When In$_{4}$GaAs$_{2}$Bi$_{3}$ (space group R3m, No. 160) is calculated with hybrid DFT (HSE06), the calculated energy band gap is 0.00 eV.

We ran r2SCAN+rVV10 on Co7Ag (space group Fm-3m) (on the lattice of Co7Cu) and found that its calculated energy band gap is 0.00 eV.